* TiW (space group Pm-3m), +2.4% uniaxial strain along [111]: SevenNet-0 (machine-learned potential) energy difference ΔE with respect to the unstrained lattice 3.286 meV atom⁻¹, axial stress under uniaxial loading (tensile positive) 2.593 GPa
* Al8C3Si3 (space group Cm), -1% biaxial strain in the (001) plane: PET-OMat-S (machine-learned potential) energy difference ΔE with respect to the unstrained lattice 1.831 meV atom⁻¹, avg. in-plane stress (+ = tension) -1.869 GPa
* zinc-blende ZnSe, -1% biaxial strain in the (001) plane: DFT-PBEsol energy difference ΔE with respect to the unstrained lattice 1.300 meV atom⁻¹, avg. in-plane stress (+ = tension) -0.818 GPa
* Re2RuPtSi2 (space group Pmn2_1), +1.6% biaxial strain in the (010) plane: MACE-MPA-0 (machine-learned potential) energy difference ΔE with respect to the unstrained lattice 3.840 meV atom⁻¹, avg. in-plane stress (+ = tension) 2.639 GPa
* MnFeNi2 (space group P4/mmm), -3% biaxial strain in the (001) plane, other dimensions held: DFT-PBEsol (remark: doubtful) energy difference ΔE with respect to the unstrained lattice 29.80 meV atom⁻¹
* defect chalcopyrite HgGa2Se4, +2% biaxial strain in the (001) plane: PET-MAD-S 1.6 (machine-learned potential) energy difference ΔE with respect to the unstrained lattice 2.704 meV atom⁻¹, avg. in-plane stress (+ = tension) 0.814 GPa
* SnSiGe2 (space group P6_3mc), -0.8% biaxial strain in the (0001) plane: GFN1-xTB (tight binding) energy difference ΔE with respect to the unstrained lattice 1.245 meV atom⁻¹, avg. in-plane stress (+ = tension) -0.920 GPa
* BN (space group F-43m), +1% biaxial strain in the (001) plane: CHGNet 0.3.0 (machine-learned potential) energy difference ΔE with respect to the unstrained lattice 1.760 meV atom⁻¹, avg. in-plane stress (+ = tension) 4.889 GPa
* anatase HfO2 (space group I41/amd), +1% biaxial strain in the (001) plane, other dimensions held: vdW-DF energy difference ΔE with respect to the unstrained lattice 3.993 meV atom⁻¹, avg. in-plane stress (+ = tension) 4.149 GPa
* Ti6AlSiC4 (space group P-6m2), -2.25% biaxial strain in the (0001) plane, other dimensions held: DFT-PBEsol (remark: doubtful) energy difference ΔE with respect to the unstrained lattice 18.90 meV atom⁻¹
* Sc5AlN6 (space group C2/m), -1% biaxial strain in the (001) plane: PET-OMat-S (machine-learned potential) energy difference ΔE with respect to the unstrained lattice 2.970 meV atom⁻¹, avg. in-plane stress (+ = tension) -4.362 GPa
* Nb2WMoS8 (space group Cm), -4.5% uniaxial strain along [001]: DFT (LDA) energy difference ΔE with respect to the unstrained lattice 23.74 meV atom⁻¹, axial stress under uniaxial loading (tensile positive) -9.814 GPa